According to r2SCAN, Ir3TaCa2 [P63/mmc] has a real permittivity ε′ at 633 nm of 1.8 and a dielectric loss factor ε″ at 633 nm wavelength of 25.